At the RPA+ on HSE06's orbitals level, Sn migration by the interstitial mechanism in GaN (wurtzite, charge +2) (remark: this method missed its lab check) shows a migration energy within the (0 0 1) plane of 1.24 eV.